Simulation summary

crystal & space group & theory & result \\
\hline
BaSrAg₂Bi₂ & P3̄m1, trigonal & r²SCAN+rVV10 & Bi 6p electron count per atom (filled states) 4.6; occupied Bi 6p band center relative to the Fermi level -2.41 eV \\
BiZrO₄ & P1̄, triclinic & r2SCAN & Bi 6s electron count per atom (filled states) 1.4; occupied Bi 6s band centre relative to the VBM -8.39 eV; Bi 6p electron count per atom (filled states) 1.1; occupied Bi 6p band centre relative to the VBM -4.17 eV; Zr 4d electron count per atom (filled states) 1.7; occupied Zr 4d band centre relative to the VBM -3.50 eV \\
RhPdBi₆ & C2/m, monoclinic & r²SCAN+rVV10 & Bi 6p electron count per atom (filled states) 3.1; occupied Bi 6p band center relative to the Fermi level -2.93 eV \\
Tl3ScPu2Te6 & C2/m & r²SCAN+rVV10 & Pu 5f electron count per atom (filled states) 5.4; occupied Pu 5f band centre relative to the VBM -0.89 eV; Te 5s electron count per atom (filled states) 1.7; occupied Te 5s band centre relative to the VBM -10.77 eV; Te 5p electron count per atom (filled states) 4.4; occupied Te 5p band centre relative to the VBM -2.27 eV \\
TiNiPtGa & F4̄3m, cubic & r2SCAN & Ti 3d electron count per atom (filled states) 2.8; occupied Ti 3d band center relative to the Fermi level -2.83 eV; Ni 3d electron count per atom (filled states) 8.9; occupied Ni 3d band center relative to the Fermi level -1.93 eV; Pt 5d electron count per atom (filled states) 8.9; occupied Pt 5d band center relative to the Fermi level -4.55 eV \\
NiTh₅Se₄ & I4/m, tetragonal & r²SCAN+rVV10 & Ni 3d electron count per atom (filled states) 8.7; occupied Ni 3d band center relative to the Fermi level -2.58 eV; Th 6d electron count per atom (filled states) 2.8; occupied Th 6d band center relative to the Fermi level -2.87 eV; Th 5f electron count per atom (filled states) 0.5; occupied Th 5f band center relative to the Fermi level -1.98 eV \\
AgBiO₂ & P6₃/mmc, hexagonal & r2SCAN & O 2p electron count per atom (filled states) 5.0; occupied O 2p band centre relative to the VBM -3.55 eV \\
LaCu₃Ni₄O₁₂ & Im3̄, cubic & r²SCAN+U & La 5d electron count per atom (filled states) 1.1; occupied La 5d band center relative to the Fermi level -3.56 eV; La 4f electron count per atom (filled states) 0.2; occupied La 4f band center relative to the Fermi level -2.32 eV; Cu 3d electron count per atom (filled states) 9.1; occupied Cu 3d band center relative to the Fermi level -4.16 eV \\